First-principles data

## a single Ti adatom on Pt(111) under 3% of biaxial compression
transition-state theory on r²SCAN+rVV10 results
remark: not checked against measurements; the program warned about an electronic state
rate per path of hopping in the easiest direction (25 °C): 7.8e+09 s⁻¹
rate per path of hopping in the easiest direction (100 °C): 2.8e+10 s⁻¹
rate per path of hopping in the easiest direction (250 °C): 1.2e+11 s⁻¹

## amorphous In-Ga-Zn oxide (In:Ga:Zn = 10:1:1), O atom (bonded to 4 In; 2.52 Å from the defect) at interstitial H (charge -1; as H on metal; nearest metals In at 1.8 Å, Ga at 2.3 Å, In at 2.9 Å, In at 2.9 Å and In at 3.7 Å)
LAK on r²SCAN geometries results
remark: such values missed their lab check; a learned potential made the glass; usually not the lowest form at this charge; the sign means little, as η is near 1
quadrupole coupling C_Q of ¹⁷O: -3.31 MHz

## reaction Ni(tmeda)Cl2* → Ni(tmeda)Cl* + Cl* on Al/Ni-terminated NiAl(110) precovered with 5.5 C2H5 per nm², 1.64 nm² cell, tmeda: tetramethylethylenediamine
harmonic transition-state theory on optB88-vdW//rev-vdW-DF2 results
remark: the same calculation in rev-vdW-DF2 missed its lab check on clean surfaces' barriers; the layer has a lower arrangement that the search missed; the saddle has no imaginary mode on a rigid slab; the layer rearranges into a higher form than its reference, and a lower one may exist; the search may have missed a lower arrangement of the layer; may be too fast, as any rise to the separated fragments isn't counted
log10 of the forward rate constant in s⁻¹ (200 °C): 8.2
log10 of the forward rate constant in s⁻¹ (300 °C): 9.1
log10 of the forward rate constant in s⁻¹ (400 °C): 9.6

## amorphous indium gallium oxide with an atomic In:Ga ratio of 1:5, O atom (bonded to 3 Ga; 3.44 Å from the defect) at an O vacancy (charge +2; the missing O was bonded to 2 In and 2 Ga; nearest metals Ga at 1.7 Å, Ga at 2.2 Å, In at 2.5 Å, In at 2.9 Å and Ga at 3.1 Å)
LAK on r²SCAN geometries results
remark: such values missed their lab check; a learned potential made the glass; includes a lasting rearrangement of the glass
quadrupole coupling C_Q of ¹⁷O: 5.68 MHz